Relaxed structures from a DFT study of Zn in place of Al at the 180° domain wall on (10-10) in wurtzite AlN

They can include metastable forms and reference structures, such as a clean host or a free molecule. Learned potentials proposed many of the starting structures, and made any amorphous part.

The defect with the wall at one place (Al215N216Zn, charge -1), relaxed in r2SCAN+rVV10:
432
Lattice="14.9181 0 0 0 12.4148 0 -0.0006 1.5534 24.2525" pbc="T T T"
N 2.712 2.243 0.941
Al 4.631 2.243 0.944
N 7.685 2.243 0.94
Al 9.605 2.242 0.943
N 12.657 2.243 0.941
Al 14.577 2.242 0.945
N 2.713 5.347 0.942
Al 4.632 5.347 0.945
N 7.685 5.346 0.94
Al 9.606 5.346 0.943
N 12.656 5.346 0.941
Al 14.577 5.347 0.947
N 2.713 8.449 0.942
Al 4.632 8.449 0.945
N 7.685 8.45 0.94
Al 9.605 8.45 0.943
N 12.656 8.45 0.941
Al 14.576 8.449 0.947
N 2.712 11.554 0.941
Al 4.632 11.554 0.944
N 7.685 11.554 0.94
Al 9.605 11.554 0.942
N 12.657 11.553 0.941
Al 14.577 11.554 0.945
N 0.242 0.691 1.816
Al 2.129 0.691 1.801
N 5.215 0.691 1.815
Al 7.103 0.691 1.8
N 10.187 0.691 1.814
Al 12.075 0.691 1.8
N 0.242 3.794 1.816
Al 2.13 3.794 1.801
N 5.215 3.794 1.815
Al 7.103 3.794 1.8
N 10.187 3.794 1.814
Al 12.075 3.794 1.801
N 0.242 6.898 1.818
Al 2.129 6.898 1.802
N 5.215 6.898 1.815
Al 7.103 6.898 1.801
N 10.187 6.898 1.815
Al 12.075 6.898 1.801
N 0.242 10.002 1.816
Al 2.13 10.002 1.801
N 5.215 10.002 1.815
Al 7.103 10.002 1.8
N 10.187 10.002 1.814
Al 12.075 10.002 1.8
N 2.721 0.691 3.602
Al 4.617 0.691 3.608
N 7.694 0.691 3.602
Al 9.59 0.691 3.608
N 12.666 0.691 3.602
Al 14.562 0.691 3.609
N 2.721 3.794 3.602
Al 4.617 3.794 3.608
N 7.694 3.794 3.602
Al 9.59 3.794 3.608
N 12.666 3.794 3.603
Al 14.562 3.794 3.609
N 2.721 6.898 3.603
Al 4.617 6.898 3.609
N 7.694 6.898 3.602
Al 9.59 6.898 3.608
N 12.665 6.898 3.603
Al 14.562 6.898 3.61
N 2.721 10.002 3.602
Al 4.617 10.002 3.608
N 7.694 10.002 3.602
Al 9.59 10.002 3.608
N 12.666 10.002 3.602
Al 14.562 10.002 3.609
N 0.234 2.243 4.498
Al 2.131 2.243 4.49
N 5.207 2.243 4.498
Al 7.104 2.243 4.49
N 10.18 2.243 4.498
Al 12.076 2.243 4.49
N 0.234 5.346 4.498
Al 2.131 5.346 4.49
N 5.208 5.346 4.498
Al 7.104 5.346 4.49
N 10.18 5.346 4.498
Al 12.076 5.346 4.491
N 0.234 8.45 4.498
Al 2.131 8.45 4.489
N 5.208 8.45 4.497
Al 7.104 8.45 4.489
N 10.179 8.45 4.498
Al 12.076 8.45 4.49
N 0.234 11.554 4.498
Al 2.131 11.554 4.49
N 5.207 11.554 4.497
Al 7.104 11.554 4.49
N 10.18 11.554 4.498
Al 12.076 11.554 4.49
N 2.728 2.243 6.285
Al 4.616 2.243 6.297
N 7.701 2.243 6.285
Al 9.589 2.243 6.298
N 12.673 2.243 6.286
Al 14.561 2.243 6.298
N 2.729 5.346 6.285
Al 4.616 5.346 6.297
N 7.701 5.346 6.285
Al 9.589 5.346 6.298
N 12.673 5.346 6.286
Al 14.561 5.346 6.298
N 2.729 8.45 6.284
Al 4.617 8.45 6.297
N 7.701 8.45 6.285
Al 9.589 8.45 6.298
N 12.673 8.45 6.285
Al 14.561 8.45 6.297
N 2.729 11.554 6.285
Al 4.616 11.554 6.297
N 7.701 11.554 6.285
Al 9.589 11.554 6.298
N 12.673 11.554 6.286
Al 14.561 11.554 6.298
N 0.225 0.691 7.158
Al 2.145 0.691 7.154
N 5.199 0.691 7.158
Al 7.118 0.691 7.154
N 10.171 0.691 7.16
Al 12.091 0.691 7.156
N 0.225 3.795 7.158
Al 2.145 3.795 7.154
N 5.198 3.795 7.159
Al 7.118 3.795 7.154
N 10.171 3.795 7.16
Al 12.091 3.795 7.156
N 0.226 6.899 7.157
Al 2.146 6.899 7.153
N 5.199 6.899 7.158
Al 7.119 6.898 7.154
N 10.17 6.898 7.16
Al 12.091 6.899 7.155
N 0.226 10.002 7.157
Al 2.146 10.002 7.153
N 5.199 10.002 7.158
Al 7.119 10.002 7.154
N 10.17 10.002 7.16
Al 12.09 10.002 7.155
Al 0.324 0.691 9.04
N 2.245 0.691 9.029
Al 5.296 0.691 9.039
N 7.217 0.691 9.031
Al 10.27 0.691 9.041
N 12.189 0.691 9.032
Al 0.324 3.795 9.04
N 2.245 3.795 9.03
Al 5.296 3.795 9.039
N 7.217 3.795 9.031
Al 10.27 3.795 9.041
N 12.189 3.795 9.032
Al 0.325 6.9 9.036
N 2.245 6.899 9.028
Al 5.297 6.899 9.038
N 7.217 6.899 9.03
Al 10.27 6.899 9.04
N 12.189 6.899 9.031
Al 0.325 10.001 9.036
N 2.245 10.001 9.028
Al 5.297 10.002 9.038
N 7.217 10.002 9.03
Al 10.27 10.002 9.04
N 12.189 10.002 9.031
Al 2.823 2.243 9.898
N 4.713 2.243 9.903
Al 7.798 2.243 9.898
N 9.686 2.243 9.906
Al 12.772 2.243 9.901
N 14.659 2.243 9.902
Al 2.825 5.347 9.896
N 4.714 5.348 9.902
Al 7.798 5.347 9.897
N 9.685 5.347 9.905
Al 12.771 5.347 9.899
N 14.659 5.35 9.898
Al 2.825 8.45 9.896
N 4.714 8.45 9.904
Al 7.798 8.45 9.897
N 9.686 8.45 9.906
Al 12.771 8.45 9.898
N 14.659 8.45 9.903
Al 2.825 11.553 9.896
N 4.714 11.553 9.902
Al 7.798 11.554 9.897
N 9.685 11.554 9.905
Al 12.771 11.554 9.899
N 14.659 11.551 9.898
Al 0.335 2.243 11.706
N 2.233 2.243 11.691
Al 5.308 2.243 11.702
N 7.204 2.243 11.692
Al 10.285 2.243 11.705
N 12.18 2.243 11.695
N 2.236 5.35 11.689
Al 5.31 5.348 11.7
N 7.205 5.348 11.692
Al 10.284 5.346 11.704
N 12.178 5.348 11.692
Al 0.339 5.35 11.697
Al 0.339 8.451 11.702
N 2.235 8.451 11.691
Al 5.311 8.45 11.702
N 7.206 8.45 11.692
Al 10.285 8.45 11.704
N 12.179 8.451 11.693
Al 0.339 11.551 11.697
N 2.236 11.551 11.689
Al 5.31 11.554 11.7
N 7.205 11.553 11.692
Al 10.284 11.555 11.704
N 12.178 11.553 11.692
Al 2.817 3.796 12.591
N 4.719 3.797 12.584
Al 7.792 3.795 12.59
N 9.688 3.795 12.588
Al 12.769 3.796 12.596
N 14.666 3.807 12.572
Al 2.819 6.898 12.591
N 4.719 6.899 12.588
Al 7.792 6.899 12.591
N 9.691 6.899 12.59
Al 12.767 6.898 12.592
N 14.665 6.901 12.587
Al 2.819 10.003 12.591
N 4.719 10.002 12.588
Al 7.792 10.002 12.591
N 9.691 10.002 12.59
Al 12.767 10.003 12.592
N 14.666 10 12.587
Al 2.817 13.105 12.591
N 4.719 13.104 12.584
Al 7.792 13.106 12.59
N 9.688 13.106 12.588
Al 12.769 13.105 12.596
N 14.666 13.094 12.571
Al 0.332 3.788 14.382
N 2.237 3.797 14.377
Al 5.308 3.796 14.381
N 7.205 3.799 14.379
Al 10.275 3.795 14.387
N 12.162 3.801 14.379
Al 0.334 6.895 14.386
N 2.234 6.899 14.38
Al 5.305 6.898 14.385
N 7.203 6.901 14.38
Al 10.281 6.898 14.387
N 12.177 6.9 14.381
Al 0.334 10.006 14.386
N 2.234 10.002 14.38
Al 5.305 10.003 14.385
N 7.202 10.001 14.38
Al 10.281 10.004 14.387
N 12.177 10.001 14.381
Al 0.332 13.114 14.382
N 2.237 13.104 14.376
Al 5.308 13.105 14.381
N 7.205 13.103 14.379
Al 10.275 13.107 14.387
N 12.162 13.1 14.379
N 14.628 2.243 15.163
Al 2.827 2.243 15.283
N 4.736 2.243 15.259
Al 7.781 2.243 15.282
N 9.679 2.243 15.279
Al 12.777 2.243 15.277
Al 2.817 5.342 15.282
N 4.72 5.348 15.278
Al 7.79 5.348 15.279
N 9.684 5.349 15.277
Al 12.765 5.343 15.282
N 14.663 5.35 15.276
Al 2.818 8.451 15.279
N 4.718 8.451 15.278
Al 7.792 8.451 15.279
N 9.689 8.451 15.279
Al 12.767 8.451 15.28
N 14.665 8.451 15.274
Al 2.817 11.559 15.282
N 4.72 11.553 15.278
Al 7.79 11.553 15.279
N 9.684 11.552 15.278
Al 12.765 11.559 15.282
N 14.663 11.552 15.276
Zn 0.355 2.243 17.072
N 2.38 2.243 17.071
Al 5.274 2.244 17.072
N 7.188 2.244 17.071
Al 10.281 2.244 17.072
N 12.17 2.244 17.071
Al 0.331 5.343 17.08
Al 10.274 5.346 17.072
N 2.236 5.351 17.071
Al 5.307 5.35 17.073
N 7.205 5.351 17.07
N 12.162 5.352 17.067
Al 0.336 8.451 17.07
N 2.236 8.451 17.069
Al 5.304 8.451 17.072
N 7.202 8.451 17.07
Al 10.281 8.451 17.073
N 12.175 8.451 17.071
N 12.162 11.55 17.067
Al 0.331 11.559 17.079
N 2.236 11.551 17.071
Al 5.307 11.552 17.073
N 7.205 11.55 17.07
Al 10.274 11.556 17.072
Al 2.828 3.792 17.965
N 4.736 3.811 17.978
Al 7.782 3.793 17.965
N 9.679 3.795 17.968
Al 12.777 3.798 17.968
N 14.627 3.893 18.026
Al 2.818 6.897 17.965
N 4.719 6.902 17.969
Al 7.792 6.9 17.966
N 9.687 6.901 17.97
Al 12.771 6.895 17.962
N 14.666 6.913 17.965
Al 2.818 10.005 17.965
N 4.719 9.999 17.969
Al 7.792 10.002 17.966
N 9.687 10.001 17.97
Al 12.771 10.007 17.962
N 14.666 9.988 17.965
N 14.627 13.009 18.026
Al 2.828 13.11 17.965
N 4.737 13.09 17.978
Al 7.782 13.109 17.965
N 9.679 13.107 17.968
Al 12.778 13.104 17.967
Al 0.33 3.801 19.756
N 2.237 3.798 19.765
Al 5.307 3.798 19.764
N 7.206 3.797 19.765
Al 10.274 3.794 19.759
N 12.163 3.795 19.767
Al 0.33 6.896 19.758
N 2.232 6.9 19.761
Al 5.303 6.899 19.761
N 7.203 6.9 19.761
Al 10.281 6.898 19.759
N 12.179 6.898 19.76
Al 0.329 10.006 19.758
N 2.232 10.002 19.761
Al 5.303 10.003 19.761
N 7.203 10.002 19.761
Al 10.281 10.004 19.759
N 12.179 10.004 19.76
Al 0.33 13.101 19.756
N 2.237 13.104 19.765
Al 5.307 13.104 19.764
N 7.206 13.106 19.765
Al 10.274 13.108 19.759
N 12.163 13.107 19.767
Al 2.821 2.244 20.643
Al 12.769 2.244 20.644
Al 2.821 5.346 20.649
Al 7.796 5.348 20.649
Al 12.774 5.343 20.647
Al 2.821 8.451 20.648
Al 7.798 8.451 20.648
Al 12.773 8.451 20.646
Al 2.821 11.556 20.649
Al 7.796 11.554 20.649
Al 12.774 11.559 20.646
N 4.721 2.244 20.659
Al 7.794 2.244 20.651
N 9.685 2.244 20.66
N 14.664 2.244 20.663
N 9.689 5.35 20.658
N 4.72 5.351 20.662
N 14.667 5.356 20.677
N 4.718 8.451 20.659
N 9.693 8.451 20.657
N 14.667 8.451 20.66
N 14.667 11.547 20.677
N 4.72 11.552 20.662
N 9.689 11.552 20.658
N 2.228 2.244 22.448
N 7.197 2.244 22.449
N 12.172 2.244 22.449
N 7.198 5.348 22.448
N 12.172 5.348 22.448
N 2.228 8.451 22.448
N 7.199 8.451 22.446
N 12.173 8.451 22.446
N 7.198 11.554 22.448
N 12.172 11.554 22.448
Al 0.338 2.244 22.45
Al 5.309 2.244 22.453
Al 10.285 2.244 22.451
Al 0.34 5.35 22.459
N 2.229 5.349 22.451
Al 5.31 5.348 22.455
Al 10.285 5.347 22.452
Al 0.338 8.451 22.454
Al 5.311 8.451 22.454
Al 10.286 8.451 22.453
Al 0.34 11.553 22.459
N 2.229 11.553 22.451
Al 5.31 11.554 22.455
Al 10.285 11.555 22.452
Al 2.81 3.795 23.311
N 4.731 3.796 23.322
Al 7.782 3.796 23.311
N 9.702 3.796 23.32
Al 12.758 3.796 23.31
N 14.678 3.796 23.325
Al 2.811 6.9 23.313
N 4.731 6.901 23.323
Al 7.783 6.9 23.311
N 9.703 6.9 23.32
Al 12.758 6.899 23.311
N 14.678 6.902 23.328
Al 2.811 10.003 23.313
N 4.731 10.002 23.323
Al 7.783 10.003 23.311
N 9.703 10.003 23.32
Al 12.759 10.004 23.311
N 14.678 10 23.328
Al 2.809 13.107 23.311
N 4.73 13.107 23.322
Al 7.782 13.107 23.311
N 9.701 13.107 23.32
Al 12.758 13.107 23.31
N 14.678 13.107 23.325

The defect with the wall at one place (Al215N216Zn, charge -1), relaxed in r2SCAN+rVV10:
432
Lattice="14.9181 0 0 0 12.4148 0 -0.0006 1.5534 24.2525" pbc="T T T"
N 2.721 2.243 0.94
Al 4.641 2.243 0.949
N 7.693 2.243 0.939
Al 9.613 2.243 0.947
N 12.665 2.244 0.937
Al 14.585 2.244 0.945
N 2.722 5.346 0.94
Al 4.641 5.346 0.949
N 7.693 5.346 0.939
Al 9.613 5.346 0.947
N 12.665 5.345 0.937
Al 14.586 5.345 0.945
N 7.694 8.45 0.94
N 12.666 8.449 0.938
Al 14.587 8.45 0.948
N 2.721 8.45 0.94
Al 4.64 8.45 0.95
Al 9.614 8.45 0.948
N 2.721 11.554 0.941
Al 4.64 11.553 0.95
N 7.694 11.554 0.94
Al 9.614 11.553 0.948
N 12.666 11.554 0.938
Al 14.587 11.554 0.948
N 0.252 0.694 1.807
Al 2.139 0.691 1.807
N 5.225 0.691 1.814
Al 7.112 0.691 1.806
N 10.197 0.692 1.811
Al 12.085 0.692 1.804
N 0.251 3.794 1.812
Al 2.14 3.794 1.807
N 5.225 3.794 1.815
Al 7.112 3.794 1.806
N 10.196 3.794 1.813
Al 12.085 3.794 1.805
N 0.251 6.895 1.807
Al 2.139 6.898 1.807
N 5.225 6.898 1.814
Al 7.113 6.898 1.806
N 10.197 6.897 1.811
Al 12.085 6.898 1.804
N 0.251 10.002 1.811
Al 2.139 10.002 1.809
N 5.224 10.002 1.815
Al 7.112 10.002 1.807
N 10.198 10.002 1.812
Al 12.087 10.002 1.807
N 2.732 0.692 3.601
Al 4.626 0.69 3.613
N 7.705 0.692 3.601
Al 9.601 0.692 3.609
N 12.674 0.694 3.598
Al 14.571 0.694 3.605
N 2.731 3.795 3.602
Al 4.626 3.795 3.612
N 7.704 3.795 3.601
Al 9.6 3.795 3.611
N 12.676 3.795 3.6
Al 14.572 3.795 3.611
N 2.732 6.897 3.601
Al 4.626 6.899 3.613
N 7.705 6.897 3.601
Al 9.601 6.898 3.609
N 12.674 6.896 3.598
Al 14.571 6.895 3.605
N 2.731 10.002 3.604
Al 4.625 10.002 3.614
N 7.706 10.002 3.601
Al 9.602 10.002 3.611
N 12.677 10.002 3.6
Al 14.576 10.002 3.615
N 0.245 2.245 4.495
Al 2.144 2.242 4.501
N 5.219 2.243 4.499
Al 7.118 2.243 4.5
N 10.191 2.243 4.497
Al 12.091 2.242 4.5
N 0.245 5.344 4.495
Al 2.144 5.347 4.501
N 5.22 5.346 4.499
Al 7.118 5.346 4.5
N 10.191 5.346 4.497
Al 12.091 5.347 4.5
N 0.244 8.438 4.481
Al 2.141 8.449 4.505
N 10.191 8.448 4.493
Al 12.093 8.45 4.5
N 5.222 8.45 4.497
Al 7.119 8.45 4.499
N 0.244 11.566 4.48
Al 2.141 11.555 4.505
N 5.222 11.554 4.497
Al 7.119 11.554 4.499
N 10.191 11.556 4.493
Al 12.093 11.555 4.5
N 2.733 2.244 6.29
Al 4.629 2.242 6.296
N 7.708 2.245 6.289
Al 9.605 2.242 6.294
N 12.676 2.243 6.289
Al 14.576 2.239 6.295
N 2.733 5.345 6.29
Al 4.629 5.348 6.296
N 7.708 5.345 6.289
Al 9.605 5.347 6.294
N 12.676 5.347 6.289
Al 14.576 5.35 6.295
N 2.748 8.444 6.288
N 7.705 8.447 6.287
Al 9.602 8.449 6.29
N 12.674 8.448 6.285
Al 4.635 8.451 6.296
Al 14.579 8.458 6.291
Al 14.579 11.546 6.29
N 2.748 11.56 6.288
Al 4.636 11.554 6.296
N 7.705 11.558 6.287
Al 9.602 11.555 6.29
N 12.674 11.556 6.285
N 0.283 10.002 7.072
N 0.247 0.694 7.185
Al 2.145 0.687 7.191
N 5.226 0.693 7.186
Al 7.12 0.692 7.187
N 10.19 0.692 7.187
Al 12.093 0.686 7.191
N 0.245 3.795 7.183
Al 2.142 3.795 7.189
N 5.221 3.795 7.188
Al 7.118 3.795 7.188
N 10.192 3.795 7.187
Al 12.092 3.795 7.188
N 0.247 6.896 7.185
Al 2.145 6.903 7.191
N 5.226 6.896 7.186
Al 7.12 6.897 7.187
N 10.19 6.897 7.187
Al 12.093 6.903 7.191
Al 2.133 10.002 7.185
N 5.231 10.002 7.188
Al 7.129 10.002 7.191
N 10.174 10.002 7.168
Al 12.083 10.002 7.191
N 2.748 0.696 8.976
Al 4.636 0.69 8.981
N 7.705 0.695 8.978
Al 9.603 0.694 8.982
N 12.674 0.695 8.98
Al 14.579 0.687 8.989
N 2.735 3.795 8.979
Al 4.629 3.795 8.982
N 7.707 3.795 8.979
Al 9.606 3.795 8.981
N 12.674 3.795 8.978
Al 14.574 3.795 8.979
N 2.748 6.894 8.976
Al 4.636 6.9 8.981
N 7.705 6.894 8.978
Al 9.603 6.896 8.982
N 12.674 6.895 8.98
Al 14.579 6.903 8.989
N 2.74 10.002 8.98
Al 4.629 10.002 8.981
N 7.722 10.002 8.98
Al 9.636 10.002 8.981
N 12.529 10.003 8.98
Zn 14.554 10.002 8.98
Al 2.139 2.239 9.871
N 5.223 2.245 9.878
Al 7.118 2.244 9.875
N 10.191 2.246 9.878
Al 12.092 2.241 9.874
N 0.244 2.257 9.874
N 0.244 5.332 9.874
N 5.223 5.345 9.878
Al 7.117 5.346 9.875
N 10.191 5.343 9.878
Al 12.092 5.349 9.874
Al 2.139 5.35 9.871
N 0.282 8.353 9.935
Al 2.132 8.448 9.876
N 10.174 8.434 9.887
N 5.23 8.451 9.877
Al 7.128 8.453 9.874
Al 12.082 8.454 9.873
Al 2.132 11.556 9.876
N 5.23 11.554 9.877
Al 7.128 11.551 9.874
N 10.173 11.57 9.887
Al 12.082 11.551 9.874
N 0.282 11.651 9.935
N 2.731 2.242 11.669
Al 4.628 2.242 11.668
N 7.707 2.244 11.67
Al 9.607 2.243 11.67
N 12.677 2.244 11.67
Al 14.58 2.24 11.667
N 2.731 5.348 11.669
Al 4.628 5.348 11.668
N 7.707 5.346 11.67
Al 9.607 5.347 11.67
N 12.677 5.346 11.67
Al 14.58 5.35 11.667
N 7.704 8.449 11.674
Al 9.603 8.448 11.672
N 12.673 8.448 11.674
Al 14.58 8.444 11.665
N 2.747 8.451 11.676
Al 4.636 8.452 11.668
N 2.747 11.554 11.676
Al 4.636 11.553 11.668
N 7.704 11.555 11.674
Al 9.603 11.557 11.672
N 12.673 11.557 11.674
Al 14.58 11.56 11.665
N 0.243 3.795 12.569
Al 2.137 3.795 12.555
N 5.217 3.795 12.566
Al 7.112 3.795 12.557
N 10.192 3.795 12.568
Al 12.089 3.795 12.557
N 0.243 6.891 12.586
Al 2.136 6.903 12.555
N 5.221 6.896 12.567
Al 7.114 6.898 12.558
N 10.19 6.895 12.571
Al 12.088 6.9 12.558
N 0.246 10.002 12.571
Al 2.14 10.002 12.553
N 5.225 10.002 12.569
Al 7.116 10.002 12.559
N 10.189 10.002 12.568
Al 12.089 10.002 12.552
N 0.243 13.114 12.586
Al 2.136 13.101 12.555
N 5.221 13.109 12.567
Al 7.114 13.107 12.558
N 10.19 13.109 12.571
Al 12.088 13.105 12.558
N 2.736 3.795 14.355
Al 4.624 3.795 14.361
N 7.711 3.795 14.355
Al 9.599 3.795 14.363
N 12.682 3.795 14.356
Al 14.571 3.795 14.363
N 2.738 6.898 14.357
Al 4.625 6.899 14.361
N 7.711 6.898 14.356
Al 9.6 6.898 14.364
N 12.681 6.897 14.36
Al 14.57 6.896 14.368
N 2.738 10.002 14.357
Al 4.625 10.002 14.36
N 7.713 10.002 14.358
Al 9.601 10.002 14.362
N 12.682 10.003 14.356
Al 14.572 10.003 14.359
N 2.738 13.107 14.357
Al 4.625 13.106 14.361
N 7.712 13.107 14.356
Al 9.6 13.107 14.364
N 12.681 13.108 14.36
Al 14.57 13.109 14.368
N 0.232 2.246 15.237
Al 2.151 2.243 15.22
N 5.207 2.244 15.229
Al 7.126 2.243 15.22
N 10.178 2.244 15.232
Al 12.099 2.244 15.222
N 0.232 5.344 15.237
Al 2.151 5.347 15.22
N 5.207 5.346 15.229
Al 7.126 5.347 15.22
N 10.178 5.346 15.232
Al 12.099 5.346 15.222
N 0.232 8.451 15.234
Al 2.152 8.451 15.219
N 5.208 8.45 15.229
Al 7.127 8.451 15.22
N 10.179 8.45 15.231
Al 12.1 8.451 15.22
N 0.232 11.554 15.234
Al 2.152 11.554 15.219
N 5.208 11.555 15.229
Al 7.128 11.554 15.22
N 10.179 11.555 15.231
Al 12.1 11.554 15.22
Al 0.334 2.244 17.108
N 2.254 2.244 17.103
Al 5.305 2.244 17.104
N 7.225 2.244 17.102
Al 10.278 2.244 17.107
N 12.198 2.244 17.103
Al 0.334 5.346 17.108
N 2.254 5.347 17.103
Al 5.305 5.347 17.104
N 7.225 5.347 17.102
Al 10.278 5.347 17.107
N 12.198 5.347 17.103
Al 0.333 8.451 17.106
N 2.253 8.451 17.102
Al 5.305 8.451 17.104
N 7.225 8.451 17.102
Al 10.279 8.451 17.106
N 12.198 8.451 17.103
Al 0.333 11.554 17.107
N 2.253 11.555 17.102
Al 5.305 11.555 17.104
N 7.225 11.555 17.102
Al 10.279 11.555 17.106
N 12.198 11.555 17.103
Al 2.835 3.795 17.963
N 4.723 3.795 17.976
Al 7.807 3.795 17.962
N 9.695 3.795 17.977
Al 12.781 3.795 17.963
N 14.668 3.795 17.979
Al 2.835 6.899 17.962
N 4.723 6.899 17.975
Al 7.807 6.899 17.962
N 9.695 6.899 17.976
Al 12.781 6.899 17.962
N 14.668 6.899 17.977
Al 2.835 10.003 17.962
N 4.723 10.003 17.975
Al 7.808 10.003 17.962
N 9.695 10.003 17.976
Al 12.781 10.003 17.962
N 14.668 10.003 17.978
Al 2.835 13.106 17.962
N 4.723 13.107 17.976
Al 7.807 13.107 17.962
N 9.695 13.106 17.976
Al 12.781 13.107 17.962
N 14.668 13.107 17.977
Al 0.348 3.795 19.771
N 2.245 3.796 19.764
Al 5.32 3.796 19.77
N 7.216 3.796 19.763
Al 10.293 3.795 19.77
N 12.189 3.796 19.764
Al 0.348 6.9 19.77
N 2.244 6.899 19.764
Al 5.32 6.899 19.769
N 7.216 6.899 19.763
Al 10.293 6.899 19.77
N 12.189 6.899 19.763
Al 0.348 10.003 19.77
N 2.244 10.003 19.764
Al 5.32 10.003 19.769
N 7.216 10.003 19.763
Al 10.293 10.003 19.77
N 12.189 10.003 19.763
Al 0.348 13.107 19.771
N 2.244 13.107 19.764
Al 5.32 13.107 19.77
N 7.217 13.107 19.763
Al 10.293 13.106 19.77
N 12.189 13.107 19.764
Al 2.834 2.244 20.652
N 4.73 2.244 20.659
Al 7.806 2.244 20.651
N 9.703 2.244 20.659
Al 12.779 2.244 20.651
N 14.676 2.244 20.66
Al 2.834 5.348 20.651
N 4.73 5.348 20.659
Al 7.806 5.347 20.651
N 9.702 5.348 20.659
Al 12.779 5.348 20.651
N 14.676 5.348 20.659
Al 2.834 8.451 20.652
N 4.731 8.451 20.659
Al 7.806 8.451 20.651
N 9.703 8.451 20.659
Al 12.779 8.451 20.651
N 14.676 8.451 20.659
Al 2.834 11.555 20.652
N 4.731 11.555 20.659
Al 7.806 11.555 20.651
N 9.703 11.555 20.659
Al 12.779 11.555 20.651
N 14.676 11.555 20.66
N 2.237 2.244 22.447
N 7.209 2.244 22.447
N 12.181 2.244 22.446
N 2.237 5.348 22.447
N 7.209 5.348 22.446
N 12.181 5.348 22.445
N 2.237 8.451 22.447
N 7.209 8.451 22.446
N 12.181 8.451 22.446
N 2.237 11.555 22.447
N 7.209 11.555 22.447
N 12.182 11.555 22.446
Al 0.349 2.244 22.459
Al 5.321 2.244 22.459
Al 10.294 2.244 22.459
Al 0.349 5.348 22.458
Al 5.321 5.348 22.459
Al 10.293 5.348 22.458
Al 0.349 8.451 22.459
Al 5.321 8.452 22.459
Al 10.294 8.451 22.459
Al 0.349 11.555 22.459
Al 5.321 11.555 22.46
Al 10.294 11.555 22.459
Al 2.82 3.796 23.316
N 4.74 3.796 23.321
Al 7.791 3.796 23.315
N 9.711 3.796 23.32
Al 12.764 3.796 23.314
N 14.684 3.796 23.318
Al 2.819 6.899 23.316
N 4.74 6.899 23.321
Al 7.791 6.899 23.315
N 9.711 6.899 23.32
Al 12.764 6.899 23.314
N 14.684 6.899 23.318
Al 2.819 10.003 23.317
N 4.739 10.003 23.321
Al 7.792 10.003 23.316
N 9.712 10.003 23.32
Al 12.765 10.003 23.315
N 14.685 10.003 23.32
Al 2.819 13.107 23.317
N 4.739 13.107 23.321
Al 7.792 13.107 23.316
N 9.711 13.107 23.32
Al 12.765 13.107 23.315
N 14.684 13.107 23.32
